Simulation summary

chlorinated m-HfO2(-111), Cl areal density 9.2 × 10¹⁴ cm⁻², reaction Hf(OiPr)4* → Hf vacancy + Hf(OiPr)4(g) at a top Hf atom (originally bonded to 4 O and 3 Cl), lateral cell area of 1.31 nm² / RPBE//r²SCAN+rVV10 (remark: not checked against measurements; a state may be metastable; includes the strain of a crowded layer; may include a rearrangement of the surface) / energy to desorb the etch product: -1.37 eV
α-cristobalite SiO2(101) with 4.9 single silanols per nm², etch step (*NH)2(*O)SiF + HF(g) + HF(g) → (*NH)2SiF2 + *OH + HF(g) (HF breaking the Si-O back bond, with a second HF as the proton's relay; NH in place of two of the site's O neighbours), 1.63 nm² cell / r²SCAN+rVV10 / zero-point contribution to the pre-reaction co-adsorption energy of the two molecules: 0.16 eV / ZPE correction to the reaction energy (separated reactants → separated products): 0.09 eV